Computed values

According to r²SCAN+rVV10, the (011̄4) face of Cd₃TeSeS [P3m1] has a surface energy of 0.42 J/m2.